DFT results

With r²SCAN on HSE06 geometries, we obtain for a Fe interstitial defect in sapphire (Al$_{2}$O$_{3}$) (charge -1, spin 1/2, about C1 symmetry, nucleus: Al with 6 O at 1.73 to 2.02 Å, 4.49 Å from the atom with the most spin) (remark: this charge is never the stable one; the isotropic part lacks core polarization) an a$_{iso}$(²⁷Al) of -16.6 MHz and a ²⁷Al anisotropic hyperfine constant b (A∥ = a + 2b) of -0.47 MHz. Calculations on the N self-interstitial next to a H interstitial defect in w-AlN (charge -1, spin 1/2, about Cs symmetry, nucleus: Al with 5 N at 1.93 to 2.00 Å, 1.93 Å from the atom with the most spin) with HSE06 (remark: this charge is never the stable one; the isotropic part lacks core polarization) yield an a$_{iso}$(²⁷Al) of -5.24 MHz and a ²⁷Al anisotropic hyperfine constant b (A∥ = a + 2b) of 5.48 MHz.